Relaxed structures from a DFT study of Ni substituting for Sc at the coincidence interface of Al3Sc(111) with O-terminated α-quartz SiO2(0001)

They can include metastable forms and reference structures, such as a clean host or a free molecule. Learned potentials proposed many of the starting structures, and made any amorphous part.

A periodic cell (Al60NiO48Sc19Si20), relaxed in r2SCAN with the first 24 atoms held:
148
Lattice="8.6688 5.0049 0 -8.6688 5.0049 0 -0.9895 0.6145 26.0755" pbc="T T T"
Si -1.861 3.516 21.544
Si -6.321 6.066 21.567
Si 2.376 6.011 21.687
Si -1.43 8.113 21.749
O 2.099 2.583 21.96
O -2.145 4.993 22.058
O 1.904 7.372 22.425
O -1.345 9.436 22.685
O -1.459 2.54 22.798
O 2.559 5.065 23.048
O -6.461 5.19 22.994
O -0.917 7.055 22.97
Al 2.22 3.282 23.623
Al -2.137 5.674 23.707
Al 2.312 8.431 23.849
Sc 6.624 5.895 24.072
Al -0.446 3.307 24.202
Sc 0.767 5.935 24.161
Al -0.732 8.459 24.285
Al -3.807 3.241 24.42
Al 3.835 5.717 24.376
Sc -4.898 5.806 24.434
Al -7.719 5.936 24.428
Al -3.647 8.241 24.405
Sc -1.051 3.622 0.39
Al 3.346 6.055 0.422
Sc 1.842 8.513 0.437
Al 0.368 1.091 0.506
Al 1.87 3.615 0.486
Al 0.393 6.068 0.495
Al -1.084 8.597 0.474
Sc 4.709 3.529 0.65
Al -3.934 3.577 0.644
Al -5.391 6.045 0.573
Al 6.209 6.049 0.571
Al -2.507 6.096 0.612
Al 0.403 4.417 2.848
Al -1.022 1.927 2.863
Sc 1.862 1.928 2.876
Al -5.378 4.41 2.89
Al -2.459 4.396 2.903
Al 3.288 4.425 2.884
Al 6.203 4.423 2.922
Al -3.915 6.9 2.929
Sc -1.024 6.933 2.872
Al 1.857 6.917 2.853
Sc 4.745 6.902 2.918
Al 0.415 9.434 2.858
Al 0.415 2.771 5.245
Al 3.316 2.763 5.247
Al -6.796 5.276 5.225
Sc 1.871 5.269 5.198
Sc 7.658 5.274 5.238
Al 0.43 7.769 5.218
Al 3.326 7.766 5.248
Al -2.451 2.767 5.293
Sc -3.898 5.256 5.253
Al -1.014 5.259 5.254
Al 4.772 5.265 5.262
Al -2.445 7.758 5.254
Sc 1.876 8.637 7.542
Al 0.408 1.109 7.617
Al 1.903 3.63 7.581
Sc 4.797 3.572 7.602
Al -5.318 6.081 7.594
Al -2.456 6.073 7.633
Al 0.469 6.12 7.585
Al 3.386 6.141 7.561
Al -1.007 8.616 7.587
Al -3.874 3.585 7.71
Sc -0.963 3.639 7.673
Al 6.192 6.131 7.711
Al 3.429 4.546 9.807
Al 2.037 7.025 9.819
Sc 1.907 1.984 9.89
Al -5.34 4.382 9.949
Al -3.896 6.849 9.946
Sc -0.956 6.922 9.931
Al 0.409 9.457 9.917
Al -1.062 1.92 10.027
Al 0.484 4.477 10.111
Al 6.233 4.483 10.085
Al -2.481 4.316 10.225
Ni 2.172 5.505 11.565
Al 4.572 5.182 12.142
Al -7.087 5.397 12.068
Al -2.469 7.561 12.096
Sc -4.316 4.913 12.542
Al 2.422 7.73 12.484
Al 2.106 3.299 12.579
Al 0.057 6.412 12.657
Sc -1.064 1.842 12.89
O -8.557 5.248 13.326
O -3.419 6.643 13.349
O 0.495 3.165 13.431
O 5.576 6.189 13.45
O -4.816 3.102 13.601
O 0.999 7.798 13.73
O 3.151 3.14 14.016
O -0.675 5.494 13.973
Si 4.531 6.921 14.496
Si -4.393 7.172 14.549
Si 0.344 9.101 14.473
Si 0.022 4.215 14.593
O 3.478 5.821 15.026
O -5.022 5.748 15.077
O -1.061 8.626 15.104
O -1.076 3.162 15.225
O -7.439 4.813 15.63
O 1.138 4.649 15.673
O -3.494 7.811 15.713
O -3.455 2.555 15.808
Si 2.48 5.366 16.216
Si -6.068 5.394 16.274
Si -2.085 8.283 16.309
Si -2.104 3.111 16.48
O 2.128 6.732 17.027
O -2.263 4.593 17.07
O 6.295 4.643 17.115
O -5.46 4.199 17.161
O 3.178 4.296 17.207
O -6.26 6.723 17.185
O -1.497 7.132 17.277
O -1.542 2.091 17.594
Si 2.789 7.87 17.965
Si 2.795 3.009 18.112
Si -1.692 5.736 18.072
Si 6.968 5.607 18.213
O -0.251 5.296 18.638
O 4.139 7.303 18.637
O -0.26 9.992 18.576
O 1.514 3.384 19.014
O -4.607 7.707 19.07
O 1.722 8.273 19.1
O -2.764 5.877 19.265
O 6.013 5.687 19.521
Si 0.592 9.233 19.72
Si 0.473 4.366 19.753
Si 4.858 6.735 19.965
Si -3.764 6.802 20.128
O -0.633 3.463 20.483
O -0.378 8.24 20.544
O -7.405 5.4 20.587
O -3.178 2.926 20.809
O 1.199 5.375 20.799
O 3.754 5.989 20.875
O -4.82 5.884 20.955
O -2.875 7.743 21.122

A periodic cell (Al60NiO48Sc19Si20), relaxed in r2SCAN with the first 24 atoms held:
148
Lattice="8.6688 5.0049 0 -8.6688 5.0049 0 -0.9895 0.6145 26.0755" pbc="T T T"
Si -1.861 3.516 21.544
Si -6.321 6.066 21.567
Si 2.376 6.011 21.687
Si -1.43 8.113 21.749
O 2.099 2.583 21.96
O -2.145 4.993 22.058
O 1.904 7.372 22.425
O -1.345 9.436 22.685
O -1.459 2.54 22.798
O 2.559 5.065 23.048
O -6.461 5.19 22.994
O -0.917 7.055 22.97
Al 2.22 3.282 23.623
Al -2.137 5.674 23.707
Al 2.312 8.431 23.849
Sc 6.624 5.895 24.072
Al -0.446 3.307 24.202
Sc 0.767 5.935 24.161
Al -0.732 8.459 24.285
Al -3.807 3.241 24.42
Al 3.835 5.717 24.376
Sc -4.898 5.806 24.434
Al -7.719 5.936 24.428
Al -3.647 8.241 24.405
Sc -1.05 3.594 0.406
Al 3.346 6.023 0.438
Sc 1.846 8.482 0.442
Al 0.376 1.066 0.526
Al 1.869 3.587 0.512
Al 0.396 6.037 0.51
Al -1.082 8.57 0.487
Al -5.392 6.017 0.596
Al 6.21 6.023 0.58
Al -2.504 6.072 0.622
Sc 4.71 3.505 0.669
Al -3.931 3.551 0.653
Al -1.01 1.879 2.878
Sc 1.871 1.877 2.932
Al -5.375 4.355 2.913
Al -2.452 4.351 2.916
Al 0.411 4.37 2.885
Al 3.288 4.377 2.929
Sc 4.754 6.845 2.926
Sc -1.02 6.889 2.893
Al 1.866 6.857 2.874
Al 0.429 9.382 2.877
Al 6.201 4.37 2.952
Al -3.913 6.854 2.964
Al 0.441 7.704 5.235
Al -2.417 2.699 5.268
Al 0.45 2.708 5.306
Al 3.332 2.702 5.339
Al -6.781 5.209 5.27
Sc -3.899 5.177 5.282
Al -1.01 5.214 5.278
Sc 1.888 5.213 5.295
Al 4.789 5.198 5.327
Sc 7.682 5.206 5.251
Al -2.463 7.698 5.306
Al 3.349 7.683 5.267
Al -3.851 3.48 7.621
Al 0.434 6.045 7.641
Al -0.977 8.537 7.587
Sc 1.912 8.476 7.554
Al 0.503 1.014 7.683
Sc -0.997 3.58 7.652
Al 1.895 3.551 7.709
Al -5.407 6.034 7.708
Al -2.542 6.006 7.665
Al 3.359 6.023 7.702
Al 6.299 6.048 7.654
Sc 4.806 3.556 7.758
Al -5.254 4.245 9.829
Sc -1.1 6.873 9.912
Al 0.548 9.331 9.916
Al -0.625 1.891 10.024
Ni 1.892 2.681 9.99
Al 6.522 4.55 10.032
Sc 4.901 6.881 10.026
Al 0.466 4.546 10.079
Al -4.21 6.799 10.086
Al -2.266 4.256 10.25
Al 3.322 4.544 10.229
Al 1.865 6.883 10.161
Al -6.554 5.794 11.429
Al -2.604 7.612 12.119
Al 5.084 4.938 12.228
Al 2.304 8.347 12.31
Al 2.269 3.149 12.419
Sc -4.019 4.889 12.437
Al -0.064 6.875 12.505
Sc -1.127 2.09 12.909
O 0.65 3.37 13.238
O 5.529 6.303 13.414
O -3.321 6.539 13.437
O -4.936 3.194 13.476
O 0.923 8.186 13.507
O -0.382 0.488 13.559
O -0.298 5.749 13.811
O 3.229 3.155 13.913
Si 0.16 4.375 14.427
Si 4.434 7.036 14.384
Si -4.367 7.16 14.535
Si 0.192 9.322 14.467
O -1.109 3.407 14.941
O 3.395 5.926 14.938
O -5.063 5.803 15.104
O -0.989 8.479 15.174
O -3.472 2.714 15.641
O -7.514 4.97 15.597
O 1.167 4.637 15.657
O -3.505 7.833 15.712
Si 2.486 5.411 16.192
Si -2.077 3.223 16.273
Si -6.135 5.479 16.267
Si -2.097 8.293 16.323
O -2.211 4.661 16.971
O 6.303 4.709 17.03
O 2.113 6.758 17.013
O -5.553 4.252 17.124
O 3.211 4.353 17.18
O -6.293 6.797 17.199
O -1.491 2.142 17.325
O -1.568 7.197 17.382
Si 2.726 7.931 17.944
Si 2.812 3.073 18.105
Si -1.717 5.749 18.073
Si 6.974 5.718 18.086
O 4.086 7.42 18.637
O -0.28 10.105 18.552
O -0.28 5.319 18.653
O 1.544 3.469 19.016
O -4.591 7.733 19.059
O 1.636 8.312 19.055
O -2.82 5.814 19.248
O 6.003 5.839 19.379
Si 0.54 9.299 19.692
Si 0.46 4.394 19.761
Si 4.824 6.803 19.927
Si -3.771 6.795 20.111
O -0.641 3.46 20.467
O -0.418 8.297 20.519
O -7.418 5.422 20.585
O -3.198 2.939 20.835
O 1.166 5.391 20.83
O 3.734 6.003 20.825
O -4.831 5.886 20.941
O -2.866 7.717 21.11

A periodic cell (Al60NiO48Sc19Si20), relaxed in r2SCAN with the first 24 atoms held:
148
Lattice="8.6688 5.0049 0 -8.6688 5.0049 0 -0.9895 0.6145 26.0755" pbc="T T T"
Si -1.861 3.516 21.544
Si -6.321 6.066 21.567
Si 2.376 6.011 21.687
Si -1.43 8.113 21.749
O 2.099 2.583 21.96
O -2.145 4.993 22.058
O 1.904 7.372 22.425
O -1.345 9.436 22.685
O -1.459 2.54 22.798
O 2.559 5.065 23.048
O -6.461 5.19 22.994
O -0.917 7.055 22.97
Al 2.22 3.282 23.623
Al -2.137 5.674 23.707
Al 2.312 8.431 23.849
Sc 6.624 5.895 24.072
Al -0.446 3.307 24.202
Sc 0.767 5.935 24.161
Al -0.732 8.459 24.285
Al -3.807 3.241 24.42
Al 3.835 5.717 24.376
Sc -4.898 5.806 24.434
Al -7.719 5.936 24.428
Al -3.647 8.241 24.405
Sc -1.065 3.588 0.401
Al 3.334 6.02 0.43
Sc 1.829 8.477 0.443
Al 0.356 1.056 0.513
Al 1.851 3.582 0.499
Al 0.377 6.033 0.502
Al -1.101 8.563 0.48
Al -3.95 3.541 0.643
Al -5.402 6.004 0.586
Al 6.193 6.016 0.574
Al -2.519 6.064 0.617
Sc 4.689 3.495 0.653
Al -1.046 1.863 2.872
Sc 1.837 1.859 2.885
Al -5.405 4.34 2.905
Al -2.485 4.333 2.905
Al 0.382 4.355 2.868
Al 3.263 4.363 2.906
Al 6.17 4.359 2.933
Al -3.942 6.842 2.94
Sc 4.718 6.838 2.912
Sc -1.049 6.872 2.881
Al 1.834 6.851 2.872
Al 0.393 9.368 2.869
Al -6.83 5.175 5.245
Sc 7.625 5.188 5.246
Al 0.409 7.68 5.23
Al -2.479 2.677 5.271
Al 0.398 2.684 5.257
Al 3.289 2.678 5.264
Sc -3.936 5.16 5.269
Al -1.04 5.172 5.25
Sc 1.857 5.184 5.257
Al 4.742 5.184 5.29
Al -2.491 7.673 5.261
Al 3.303 7.666 5.279
Al 0.362 0.993 7.622
Sc -1.032 3.515 7.648
Al 1.853 3.531 7.625
Al -5.379 5.977 7.585
Al -2.521 5.959 7.612
Al 0.418 5.978 7.575
Al -1.044 8.509 7.555
Sc 1.839 8.472 7.619
Al -3.925 3.479 7.672
Sc 4.741 3.479 7.659
Al 3.319 5.994 7.679
Al 6.186 6.013 7.667
Sc -1.002 6.825 9.821
Sc 1.89 1.862 9.869
Al -5.439 4.293 9.945
Al 0.393 9.331 9.908
Al 6.214 4.333 9.975
Al -3.968 6.738 9.957
Al 0.442 4.338 10.075
Sc 4.752 6.849 10.099
Al -0.978 1.794 10.152
Al -2.415 4.292 10.188
Al 3.337 4.337 10.159
Al 1.858 6.714 10.177
Ni -1.075 8.832 11.829
Al -7.332 5.439 12.119
Al -2.379 6.984 12.095
Al 2.408 2.96 12.421
Al 5.213 4.499 12.485
Sc -4.299 4.789 12.451
Al 0.168 6.607 12.492
Al 2.412 7.97 12.468
O -0.027 10.008 13.238
O -4.713 2.963 13.432
O 4.013 3.289 13.425
O -0.249 5.297 13.524
O -3.179 6.202 13.516
O 5.482 5.827 13.555
O 1.399 3.264 13.782
O 1.125 7.728 13.788
Si 4.592 6.811 14.433
Si 0.34 4.197 14.522
Si -4.141 7.124 14.463
Si 0.343 9.033 14.475
O -5.255 6.047 14.934
O -0.84 3.27 15.146
O 3.389 5.925 15.058
O -0.953 8.428 15.2
O -3.309 2.6 15.613
O -7.487 4.887 15.572
O -3.425 7.749 15.732
O 1.029 4.948 15.8
Si -6.159 5.556 16.208
Si -1.949 3.156 16.295
Si 2.434 5.529 16.296
Si -2.033 8.261 16.374
O -2.203 4.61 16.971
O -5.448 4.372 17.051
O 6.314 4.673 17.054
O 2.158 6.898 17.109
O 3.146 4.4 17.234
O -6.346 6.842 17.168
O -1.528 7.161 17.426
O -1.482 2.124 17.459
Si 2.833 8.086 17.952
Si 2.792 3.085 18.115
Si -1.703 5.688 18.071
Si 6.961 5.683 18.134
O 4.186 7.541 18.634
O -0.299 10.05 18.584
O -0.266 5.281 18.672
O -4.581 7.7 19.016
O 1.558 3.427 19.085
O 1.776 8.481 19.097
O -2.813 5.776 19.246
O 5.965 5.786 19.411
Si 0.561 9.313 19.73
Si 0.465 4.37 19.787
Si 4.829 6.819 19.922
Si -3.763 6.776 20.085
O -0.644 3.438 20.48
O -7.482 5.473 20.637
O -0.363 8.269 20.551
O 3.695 6.029 20.776
O -3.202 2.917 20.878
O 1.149 5.376 20.865
O -4.84 5.885 20.923
O -2.854 7.708 21.083

A periodic cell (Al60NiO48Sc19Si20), relaxed in r2SCAN with the first 24 atoms held:
148
Lattice="8.6688 5.0049 0 -8.6688 5.0049 0 -0.9895 0.6145 26.0755" pbc="T T T"
Si -1.861 3.516 21.544
Si -6.321 6.066 21.567
Si 2.376 6.011 21.687
Si -1.43 8.113 21.749
O 2.099 2.583 21.96
O -2.145 4.993 22.058
O 1.904 7.372 22.425
O -1.345 9.436 22.685
O -1.459 2.54 22.798
O 2.559 5.065 23.048
O -6.461 5.19 22.994
O -0.917 7.055 22.97
Al 2.22 3.282 23.623
Al -2.137 5.674 23.707
Al 2.312 8.431 23.849
Sc 6.624 5.895 24.072
Al -0.446 3.307 24.202
Sc 0.767 5.935 24.161
Al -0.732 8.459 24.285
Al -3.807 3.241 24.42
Al 3.835 5.717 24.376
Sc -4.898 5.806 24.434
Al -7.719 5.936 24.428
Al -3.647 8.241 24.405
Sc -1.083 3.608 0.403
Al 3.314 6.039 0.436
Al 0.339 1.076 0.519
Al 1.829 3.606 0.512
Al 0.359 6.053 0.514
Sc 1.811 8.496 0.45
Al -1.118 8.581 0.487
Al -3.969 3.553 0.647
Al -5.421 6.021 0.593
Al 6.174 6.035 0.583
Al -2.546 6.08 0.637
Sc 4.666 3.514 0.659
Al -1.08 1.905 2.874
Sc 1.802 1.896 2.902
Al -5.438 4.374 2.916
Al -2.521 4.371 2.925
Al 0.345 4.391 2.887
Al 3.216 4.402 2.912
Al 6.137 4.393 2.943
Sc -1.085 6.907 2.921
Al 1.798 6.888 2.892
Sc 4.683 6.871 2.928
Al 0.359 9.402 2.884
Al -3.978 6.872 2.957
Sc 7.575 5.241 5.247
Al -2.527 2.732 5.288
Al 0.341 2.736 5.284
Al 3.227 2.725 5.276
Al -6.88 5.223 5.256
Sc -3.975 5.22 5.301
Al -1.091 5.235 5.324
Sc 1.789 5.242 5.296
Al 4.684 5.231 5.289
Al -2.531 7.723 5.307
Al 0.352 7.735 5.273
Al 3.251 7.72 5.29
Al 0.308 1.001 7.639
Sc 4.601 3.573 7.626
Al -5.414 6.047 7.62
Al 6.099 6.036 7.646
Al -1.099 8.515 7.627
Sc 1.822 8.556 7.605
Sc -1.11 3.516 7.684
Al -3.973 3.569 7.69
Al 1.753 3.597 7.659
Al 3.205 6.061 7.712
Al -2.509 6.081 7.754
Al 0.283 6.088 7.757
Al 6.241 4.259 9.82
Sc 1.799 1.915 9.884
Al -5.485 4.361 9.96
Ni -1.039 6.315 9.972
Al -3.924 6.848 9.954
Sc 4.672 6.915 10.049
Al 0.267 9.238 9.954
Al -1.102 1.782 10.086
Al 0.358 4.368 10.101
Al 1.631 6.812 10.141
Al -2.467 4.363 10.231
Al 3.224 4.426 10.219
Al -7.145 5.353 12.047
Al -2.394 7.506 12.007
Al 5.306 4.951 12.151
Al 2.287 2.929 12.443
Al -0.033 6.746 12.391
Al 2.4 7.96 12.392
Sc -4.295 4.884 12.465
Sc -0.918 1.967 12.932
O -3.302 6.495 13.304
O -4.75 2.975 13.432
O 0.754 3.22 13.375
O -8.54 5.294 13.376
O 5.817 6.144 13.535
O -0.361 5.548 13.634
O 1.062 7.844 13.699
O 3.351 3.134 13.841
Si 0.2 4.322 14.439
Si 4.637 6.891 14.409
Si -4.253 7.138 14.465
Si 0.408 9.124 14.49
O -1.012 3.337 15.031
O 3.574 5.804 14.952
O -4.965 5.779 15.058
O -0.945 8.613 15.176
O -7.358 4.839 15.629
O 1.207 4.753 15.616
O -3.405 7.814 15.643
O -3.391 2.658 15.678
Si 2.563 5.437 16.171
Si -2.015 3.19 16.328
Si -6.006 5.463 16.264
Si -2.04 8.311 16.313
O 2.224 6.837 16.919
O -2.181 4.641 16.991
O 6.292 4.684 17.076
O -6.234 6.816 17.129
O -5.4 4.309 17.205
O 3.206 4.373 17.206
O -1.497 7.182 17.331
O -1.458 2.119 17.404
Si 2.808 7.953 17.936
Si 2.819 3.071 18.095
Si 6.988 5.682 18.132
Si -1.681 5.754 18.065
O -0.247 5.319 18.648
O 4.13 7.37 18.64
O -0.262 10.052 18.554
O 1.532 3.422 19.001
O 1.677 8.296 19.028
O -4.59 7.731 19.052
O -2.788 5.851 19.233
O 6.035 5.799 19.437
Si 0.572 9.26 19.693
Si 0.473 4.375 19.754
Si 4.847 6.775 19.95
Si -3.764 6.801 20.106
O -0.642 3.461 20.464
O -0.389 8.269 20.531
O -7.399 5.399 20.578
O -3.196 2.939 20.836
O 1.187 5.374 20.816
O 3.745 5.995 20.843
O -4.825 5.894 20.937
O -2.865 7.729 21.104

A periodic cell (Al60NiO48Sc19Si20), relaxed in r2SCAN with the first 24 atoms held:
148
Lattice="8.6688 5.0049 0 -8.6688 5.0049 0 -0.9895 0.6145 26.0755" pbc="T T T"
Si -1.861 3.516 21.544
Si -6.321 6.066 21.567
Si 2.376 6.011 21.687
Si -1.43 8.113 21.749
O 2.099 2.583 21.96
O -2.145 4.993 22.058
O 1.904 7.372 22.425
O -1.345 9.436 22.685
O -1.459 2.54 22.798
O 2.559 5.065 23.048
O -6.461 5.19 22.994
O -0.917 7.055 22.97
Al 2.22 3.282 23.623
Al -2.137 5.674 23.707
Al 2.312 8.431 23.849
Sc 6.624 5.895 24.072
Al -0.446 3.307 24.202
Sc 0.767 5.935 24.161
Al -0.732 8.459 24.285
Al -3.807 3.241 24.42
Al 3.835 5.717 24.376
Sc -4.898 5.806 24.434
Al -7.719 5.936 24.428
Al -3.647 8.241 24.405
Sc -1.063 3.619 0.39
Al 3.335 6.051 0.424
Sc 1.832 8.507 0.441
Al 0.358 1.087 0.508
Al 1.855 3.613 0.492
Al 0.378 6.063 0.497
Al -1.097 8.592 0.476
Al -3.946 3.57 0.642
Al -5.401 6.04 0.576
Al 6.195 6.044 0.571
Al -2.521 6.092 0.616
Sc 4.692 3.527 0.653
Al -1.044 1.919 2.858
Sc 1.84 1.914 2.875
Al -5.401 4.394 2.898
Al -2.481 4.386 2.901
Al 0.381 4.41 2.859
Al 3.258 4.419 2.893
Al 6.173 4.413 2.928
Al -3.939 6.889 2.934
Sc -1.046 6.93 2.873
Al 1.837 6.907 2.868
Sc 4.719 6.888 2.906
Al 0.396 9.423 2.862
Al 0.398 2.766 5.232
Al 3.289 2.759 5.247
Al -6.826 5.255 5.228
Al -1.037 5.258 5.246
Sc 1.85 5.274 5.249
Sc 7.622 5.264 5.238
Al 0.407 7.761 5.224
Al -2.473 2.756 5.252
Sc -3.925 5.231 5.265
Al 4.735 5.263 5.284
Al -2.492 7.748 5.256
Al 3.302 7.747 5.263
Al 0.379 1.073 7.568
Sc -1.017 3.59 7.622
Al 1.84 3.636 7.571
Sc 4.707 3.6 7.646
Al -5.367 6.083 7.552
Al -2.505 6.064 7.623
Al 0.417 6.092 7.619
Al 6.181 6.095 7.647
Al -1.05 8.582 7.554
Sc 1.869 8.589 7.59
Al -3.902 3.58 7.678
Al 3.293 6.102 7.686
Sc 1.872 1.984 9.813
Al 0.36 9.372 9.805
Al 6.285 4.452 9.938
Al -3.95 6.866 9.91
Sc -1.035 6.917 9.91
Al -5.367 4.429 9.959
Al 0.426 4.473 10.047
Al -1 1.93 10.059
Sc 4.77 6.926 10.058
Al 3.251 4.496 10.231
Al 1.843 6.957 10.219
Al -2.425 4.415 10.251
Ni -5.308 5.876 11.812
Al -7.629 5.624 11.929
Al -2.653 7.364 12.135
Al 5.139 4.85 12.286
Al 2.194 3.029 12.491
Al -5.984 3.533 12.484
Al 0.003 6.949 12.55
Sc -1.246 2.228 12.943
O 0.563 3.425 13.249
O -3.679 6.346 13.19
O -0.153 0.525 13.345
O 5.618 6.188 13.504
O 1.048 8.253 13.486
O -4.911 3.013 13.72
O -0.233 5.837 13.888
O 3.068 3.004 14.019
Si 0.338 9.398 14.438
Si 0.13 4.415 14.473
Si 4.488 6.87 14.516
Si -4.388 7.061 14.462
O -1.163 3.446 14.965
O 3.482 5.706 15.019
O -0.853 8.672 15.2
O -3.321 7.934 15.315
O -4.848 5.859 15.436
O -7.401 5.174 15.485
O 1.14 4.561 15.713
O -3.407 2.48 15.797
Si 2.519 5.239 16.231
Si -2.063 8.311 16.208
Si -2.049 3.134 16.342
Si -6.07 5.451 16.369
O -5.658 4.067 17.058
O 3.24 4.12 17.142
O -2.237 4.536 17.085
O 6.274 4.635 17.064
O 2.158 6.552 17.113
O -1.622 7.105 17.19
O -1.359 2.05 17.333
O -6.33 6.609 17.468
Si -1.751 5.745 18.047
Si 2.729 7.795 17.97
Si 7.008 5.639 18.092
Si 2.773 2.987 18.197
O -0.254 9.981 18.528
O 4.13 7.379 18.645
O -0.311 5.399 18.679
O 1.495 3.52 19.006
O 1.672 8.213 19.108
O -2.845 5.885 19.221
O -4.65 7.769 19.198
O 6.054 5.812 19.397
Si 0.58 9.237 19.697
Si 0.427 4.443 19.759
Si 4.856 6.763 19.94
Si -3.781 6.8 20.161
O -0.657 3.483 20.456
O -0.407 8.271 20.532
O -7.391 5.396 20.564
O -3.193 2.915 20.848
O 1.152 5.407 20.843
O 3.741 5.981 20.831
O -4.812 5.861 20.992
O -2.872 7.719 21.148

A periodic cell (Al60NiO48Sc19Si20), relaxed in r2SCAN with the first 24 atoms held:
148
Lattice="8.6688 5.0049 0 -8.6688 5.0049 0 -0.9895 0.6145 26.0755" pbc="T T T"
Si -1.861 3.516 21.544
Si -6.321 6.066 21.567
Si 2.376 6.011 21.687
Si -1.43 8.113 21.749
O 2.099 2.583 21.96
O -2.145 4.993 22.058
O 1.904 7.372 22.425
O -1.345 9.436 22.685
O -1.459 2.54 22.798
O 2.559 5.065 23.048
O -6.461 5.19 22.994
O -0.917 7.055 22.97
Al 2.22 3.282 23.623
Al -2.137 5.674 23.707
Al 2.312 8.431 23.849
Sc 6.624 5.895 24.072
Al -0.446 3.307 24.202
Sc 0.767 5.935 24.161
Al -0.732 8.459 24.285
Al -3.807 3.241 24.42
Al 3.835 5.717 24.376
Sc -4.898 5.806 24.434
Al -7.719 5.936 24.428
Al -3.647 8.241 24.405
Sc -1.098 3.607 0.414
Al 3.304 6.043 0.431
Sc 1.794 8.498 0.45
Al 0.325 1.077 0.518
Al 1.815 3.605 0.513
Al 0.344 6.054 0.51
Al -1.131 8.583 0.487
Al -3.984 3.554 0.642
Al -5.436 6.026 0.591
Al 6.161 6.036 0.584
Al -2.559 6.082 0.633
Sc 4.653 3.516 0.653
Al -1.107 1.901 2.89
Sc 1.771 1.898 2.904
Al -5.466 4.377 2.91
Al -2.547 4.372 2.927
Al 0.32 4.394 2.889
Al 3.195 4.404 2.911
Al 6.11 4.395 2.946
Al -4.005 6.883 2.95
Sc -1.11 6.906 2.903
Al 1.769 6.892 2.889
Sc 4.657 6.878 2.925
Al 0.329 9.403 2.887
Al -2.563 2.737 5.305
Al 0.3 2.742 5.292
Al 3.19 2.732 5.274
Al -6.916 5.23 5.262
Sc -4.03 5.224 5.271
Al -1.132 5.227 5.308
Al 4.646 5.239 5.283
Sc 7.534 5.225 5.276
Sc 1.763 5.252 5.288
Al -2.568 7.72 5.283
Al 0.315 7.73 5.263
Al 3.213 7.727 5.293
Al 0.275 1.033 7.623
Al 1.731 3.623 7.635
Sc 4.612 3.572 7.619
Al -5.476 6.069 7.616
Al -1.14 8.536 7.632
Sc 1.749 8.555 7.638
Al -4.05 3.573 7.676
Al -2.618 6.064 7.655
Al 0.293 6.068 7.688
Al 3.203 6.084 7.714
Al 6.051 6.072 7.655
Sc -1.151 3.567 7.777
Sc 1.689 1.99 9.867
Al 6.135 4.34 9.94
Al -1.128 1.588 9.982
Al -2.855 4.553 10.031
Al -4.106 6.927 10.004
Al 0.306 9.342 10.001
Al -5.525 4.485 10.052
Al 0.436 4.508 10.124
Al 3.214 4.455 10.142
Sc -1.18 6.864 10.056
Sc 4.694 6.939 10.117
Al 1.779 6.908 10.219
Ni -1.305 3.425 11.262
Al -7.266 5.577 12.101
Al 5.057 4.288 12.237
Al 2.523 2.969 12.35
Al 0.163 6.971 12.498
Al 2.586 8.296 12.47
Al -1.777 5.265 12.568
Sc -1.367 1.959 13.196
O -4.443 7.97 13.229
O 5.548 5.659 13.368
O -8.598 5.47 13.458
O 3.806 7.669 13.514
O 1.638 3.635 13.692
O -0.209 5.585 13.69
O -2.979 5.762 13.731
O 1.066 8.041 13.729
Si 4.603 6.601 14.344
Si -3.978 6.819 14.337
Si 0.539 4.398 14.514
Si 0.35 9.274 14.545
O -5.3 6.053 14.896
O -0.618 3.271 14.991
O -1.019 8.66 15.121
O -2.911 2.427 15.183
O 3.7 5.63 15.238
O -3.397 7.662 15.597
O -7.484 4.941 15.754
O 1.153 5.014 15.871
Si -1.785 3.084 16.164
Si -6.098 5.644 16.233
Si -2.058 8.214 16.28
Si 2.577 5.551 16.398
O -2.09 4.491 16.883
O 2.325 7.046 16.937
O -5.354 4.51 17.128
O 6.249 4.536 17.12
O -6.301 6.965 17.14
O -1.447 7.054 17.224
O -1.412 1.982 17.277
O 3.146 4.527 17.502
Si 2.891 8.177 17.936
Si -1.657 5.639 17.982
Si 6.956 5.609 18.096
Si 2.807 3.108 18.204
O -0.234 5.247 18.63
O 4.218 7.588 18.625
O -0.304 10.015 18.574
O -4.557 7.683 19.048
O 1.765 8.453 19.046
O -2.794 5.771 19.136
O 1.54 3.354 19.157
O 5.981 5.841 19.364
Si 0.57 9.295 19.721
Si 0.465 4.358 19.796
Si 4.829 6.837 19.915
Si -3.732 6.724 20.07
O -0.672 3.442 20.455
O -7.457 5.459 20.609
O -0.35 8.263 20.554
O 3.681 6.037 20.742
O -3.211 2.918 20.89
O 1.145 5.38 20.856
O -4.832 5.86 20.909
O -2.822 7.661 21.054
